Simulation summary

Calculations on diffusion of interstitial oxygen in Al1 C1 V2 (P63/mmc) with r2SCAN+rVV10 on rescaled r2SCAN geometries (remark: not checked against measurements) yield a classical (001) in-plane migration barrier (no ZPE) of 2.17 eV and an E_m in the (001) plane (incl. r2SCAN ZPE) of 2.14 eV.
With r2SCAN, we obtain for F migration by the interstitial mechanism in ZrB2 (P6/mmm) (remark: not checked against measurements) a classical (001) in-plane migration barrier (no ZPE) of 1.30 eV and a zero-point-corrected activation energy for migration in the (001) plane of 1.27 eV.
With PBEsol on rescaled r2SCAN geometries, we obtain for diffusion of interstitial sulfur in Al3 Ru2 (I4/mmm) (remark: not checked against measurements) a classical (001) in-plane migration barrier (no ZPE) of 2.23 eV and an E_m in the (001) plane (incl. r2SCAN ZPE) of 2.22 eV.
With RPBE on rescaled r2SCAN geometries, we obtain for diffusion of interstitial carbon in Si2 W1 (I4/mmm) (remark: not checked against measurements) a classical (001) in-plane migration barrier (no ZPE) of 0.86 eV and an E_m in the (001) plane (incl. r2SCAN ZPE) of 0.83 eV.
Calculations on diffusion of interstitial bromine in Al3 Ni2 (P-3m1) (at rest Br takes a site of Ni and pushes that atom out) with RPBE on rescaled r2SCAN geometries (remark: not checked against measurements; the lowest interstitial has a host atom off its site, which may take a high barrier to reach; reaching this path from the most stable site may cost more) yield a classical (001) in-plane migration barrier (no ZPE) of 0.87 eV and an E_m in the (001) plane (incl. r2SCAN ZPE) of 0.86 eV.
With r2SCAN+rVV10 on rescaled r2SCAN geometries, we obtain for B migration by the interstitial mechanism in WC (P-6m2) (on the way B takes a site of C and pushes that atom out) (remark: not checked against measurements; a lower path may have been missed) a classical (001) in-plane migration barrier (no ZPE) of 4.56 eV and an E_m in the (001) plane (incl. r2SCAN ZPE) of 4.53 eV.